Hf9C6Sb2 [C2/m, No. 12] by r2SCAN => modulus of rigidity (G) 98 GPa, Young's modulus E 244 GPa
MnGeO4 [I41md] by HSE06 => calculated minimum direct energy gap 2.84 eV, calculated band-gap energy (incl. SOC) 2.49 eV
Y2Zr2N3 [C2/m] by r2SCAN => heat of formation -1.67 eV/atom
Cs4NaSnWO3F9 [R3m, No. 160] by r2SCAN => bulk modulus B0 28 GPa
niobium oxyphosphate (NbO(PO4)) [Pca21, No. 29] by r2SCAN => density 3.38 g cm⁻³, ΔE vs. competing phases -39 meV atom⁻¹, E_coh per atom 6.13 eV/atom
Be2SnO4 [R-3, No. 148] by r2SCAN => modulus of rigidity (G) 60 GPa, Young's modulus E 158 GPa
Sc2Ni2In [Immm, No. 71] by r2SCAN => net magnetic moment μ 0.00 μB per atom
Lu15CuTi16O56 [C2/m, No. 12] by r2SCAN => density 7.22 g cm⁻³, ΔE vs. competing phases 38 meV atom⁻¹, E_coh per atom 6.93 eV/atom
LaCu3(0001) surface [R-3m, No. 166] by r²SCAN+rVV10 => work function Φ 2.64 eV
Ti(SO4)(OH)2 [P-1, No. 2], gap: G0W0 by the Bethe-Salpeter equation (on r²SCAN's bands) => lowest singlet exciton binding energy from the Bethe–Salpeter equation 1.740 eV, energy offset ΔE of the lowest optically bright exciton from the lowest singlet state 366 meV, splitting between the lowest singlet and the first non-dark singlet 46 meV, total oscillator strength f_tot of the first bright exciton 0.52 per nm³, first bright exciton's oscillator strength in its most strongly absorbed polarisation 1.6 per nm³, singlet–triplet energy gap ΔEST 455.9 meV
Mg18Cd5SnTe24 [P2] by HSEsol => net magnetic moment μ 0.00 μB per atom
TlW2O6F [C2, No. 5] by HSE06 => calculated band gap Eg 3.96 eV
copper (Cu), (1 1 1) slab by the study of adsorption in HSE06 (starting from r²SCAN's structures) => H adsorption energy (HSE06) -0.26 eV, HSE06 adsorption energy of CO -0.59 eV, ΔE_ads(H) − ΔE_ads(CO) (HSE06) 0.32 eV
Sr7Cu16ZnO24 [P1] by r²SCAN+U => largest local moment 0.61 Bohr magnetons, saturation magnetization 0.00 T, min(E_non-FM) − EFM -157 meV per magnetic atom
CsW9N12 [P-62m] by r2SCAN => weighted surface energy of the Wulff shape 0.76 J/m^2, surface area fraction of the dominant form on the equilibrium crystal shape 65 %, flatness of the equilibrium crystal habit 4.12, elongation of the equilibrium crystal shape 1, Wadell sphericity of the Wulff polyhedron 0.68, formation energy at a particle size of 5 nm -0.303 eV/atom
Ca2Pd3Ag14 [R-3m, No. 166] by r2SCAN => net magnetic moment μ 0.00 μB per atom
CsKCuPO4 [P212121] by HSE06 => calculated minimum direct energy gap 4.19 eV
Hf11Ti35BeAl [Pm, No. 6] by r2SCAN => atomic volume 18.3 Å3/atom
Cu8Sn [I4/mmm], slab: large by r2SCAN (remark: −0.42 eV on another face) => ΔE_H* (r2SCAN) -0.19 eV
BaMn4FeGe3 [P4/mmm] by r2SCAN (remark: the magnetic order is undecided) => net magnetic moment μ 0.00 μB per atom
Ti4AlPbC2 [P63/mmc, No. 194] by r2SCAN => atomic volume 14.8 Å3/atom
GeV2O6 [C2/m, No. 12] by r²SCAN+U => atomic volume 10.1 Å3/atom
stannite-type Cu2ZnGeTe4 by r²SCAN+rVV10 => atomic volume 26.8 Å3/atom
RaBaCuScO3Te [P4mm, No. 99] by r²SCAN+rVV10 => net magnetic moment μ 0.00 μB per atom